First-principles data

## Bi3Sc5S (P63/mcm, #193), W_Bi defect, x_W = 5.56%
DFT-HSE06 results
DOS near EF (about ±0.4 eV): 0.548 states/eV per atom

## Al8CoRu7 (Cmmm, #65), neutral Co_Ru defect (site 1 of 4), 32-atom host supercell
AM05 results
DOS near EF (about ±0.4 eV): 0.759 states/eV per atom

## RuMoVTa (P4mm, #99), neutral Va_V defect, 32-atom host supercell
DFT-PBEsol results
DOS near EF (about ±0.4 eV): 0.655 states/eV per atom

## TiHf7C8 (P4/mmm, #123), B_C defect (site 1 of 4), 1 out of 16
rev-vdW-DF2 results
DOS near EF (about ±0.4 eV): 0.170 states/eV per atom